First-principles data

With LDA (VWN), we obtain for intermetallic WFePt2 (P4/mmm) a net magnetic moment μ of 0.8 μB/atom. With DFT (PBEsol), we obtain for AgRuRh2Co2 (Pm) (2 + 2 superlattice) a net magnetic moment μ of 0.7 μB/atom. Calculations on FeCo4ZnGa2 (P4/mmm) with DFT (r2SCAN) yield a net magnetic moment μ of 0.8 μB/atom. With DFT (PBEsol), we obtain for intermetallic FeCo4 (I4/m) a net magnetic moment μ of 1.8 μB/atom. Experiment gives Fe0.2Co0.8 (alloy) a saturation moment per atom of 1.95 μB. With DFT (r2SCAN), we obtain for TiAg (Pmma) a net magnetic moment μ of 0.7 μB/atom. With PBEsol+SOC, we obtain for Nd2O3 (P-3m1) a net magnetic moment μ of 1.2 μB/atom. Calculations on NiAuAg2 (R3m) with DFT (PBEsol) yield a net magnetic moment μ of 0.1 μB/atom. Calculations on the zirconium hafnium chromium selenide ZrHfCrSe (Pmma) (SL with (m, n) = (2, 2)) with DFT (PBEsol) yield a net magnetic moment μ of 0.5 μB/atom. Calculations on MgNbFe2 (Fm-3m) with HSE03 yield a net magnetic moment μ of 1.3 μB/atom. With DFT (r2SCAN), we obtain for DyH3 (P63/mmc) a net magnetic moment μ of 1.2 μB/atom. Calculations on intermetallic HfMn2Co2Zn (P-4m2) (SL with (m, n) = (2, 2)) with DFT (r2SCAN) yield a net magnetic moment μ of 1.4 μB/atom. Calculations on the iron rubidium potassium selenide Fe4RbKSe4 (P4/mmm) (SL with (m, n) = (1, 1)) with DFT (r2SCAN) yield a net magnetic moment μ of 1.3 μB/atom. With PBEsol+SOC, we obtain for Li2MnBr2Cl2 (Cmmm) (1 + 1 superlattice) a net magnetic moment μ of 0.7 μB/atom. Calculations on Gd2B3C2 (Cmmm) with mBEEF yield a net magnetic moment μ of 2.1 μB/atom. Calculations on the europium zinc silicide EuZnSi (P6_3/mmc) with mBEEF yield a net magnetic moment μ of 2.3 μB/atom. Calculations on CeSeCl (P4/nmm) with WC yield a net magnetic moment μ of 0.3 μB/atom. Calculations on intermetallic TiMnCo4Sn2 (P4/mmm) (SL with (m, n) = (1, 1)) with SOGGA yield a net magnetic moment μ of 0.9 μB/atom. With DFT (PBEsol), we obtain for CaCoAuSiGe (P-4m2) (SL with (m, n) = (4, 4)) a net magnetic moment μ of 0.2 μB/atom. With hybrid DFT (HSE06), we obtain for RbEuO2 (R-3m) a net magnetic moment μ of 1.5 μB/atom. Calculations on the potassium iron ruthenium oxide K2FeRuO6 (Fm-3m) (SL with (m, n) = (1, 1)) with OFR2 yield a net magnetic moment μ of 0.4 μB/atom. Calculations on the cesium potassium ruthenium iodide CsKRuI6 (R-3m) (SL with (m, n) = (2, 2)) with DFT (PBEsol) yield a net magnetic moment μ of 0.2 μB/atom. With DFT (r2SCAN), we obtain for the manganese cadmium selenide MnCdSe2 (P-3m1) (SL with (m, n) = (1, 1)) a net magnetic moment μ of 1.2 μB/atom. With DFT (r2SCAN), we obtain for the manganese chromium boride MnCrB2 (I-4m2) (SL with (m, n) = (1, 1)) a net magnetic moment μ of 0.5 μB/atom. Calculations on the sodium titanium chromium selenide Na2TiCrSe4 (P2/m) with hybrid DFT (HSE06) yield a net magnetic moment μ of 0.5 μB/atom. With DFT (PBEsol), we obtain for Mn2FeIr2CoGa2 (P-4m2) a net magnetic moment μ of 0.9 μB/atom. With WC, we obtain for the cobalt gallium germanide Co2GaGe (Fm-3m) a net magnetic moment μ of 0.3 μB/atom. Calculations on 1T-MnSe2 (P-3m1) with DFT (r2SCAN) yield a net magnetic moment μ of 1.0 μB/atom. Measurements on MnSe2 (P-3m1) find a saturation moment per atom of 1.3 μB (monolayer, film, approximate, MBE-grown on GaSe-seeded GaAs). Calculations on NdCd (Pm-3m) with DFT (PBEsol) yield a net magnetic moment μ of 1.9 μB/atom. With v2-sregTM, we obtain for the cobalt copper fluoride CoCuF4 (P-42_1m) (SL with (m, n) = (2, 2)) (remark: doubtful: the run may have ended in a false, metastable or unconverged electronic or spin state) a net magnetic moment μ of 0.6 μB/atom. With PBEsol+SOC, we obtain for intermetallic V2FeRu (P4/mmm) (SL with (m, n) = (1, 1)) a net magnetic moment μ of 0.4 μB/atom. Calculations on intermetallic MgFePdPt (Pmmm) (SL with (m, n) = (2, 2)) with DFT (PBEsol) yield a net magnetic moment μ of 0.9 μB/atom. Calculations on xenotime-type DyAsO4 with PBEsol+U yield a net magnetic moment μ of 0.8 μB/atom.